Calculated properties

Si: the Si(001) surface with 1 C, 1 Ge and 1 H added, structure b05b10 was studied in PBEsol, where its energy from the start equals -0.42 eV.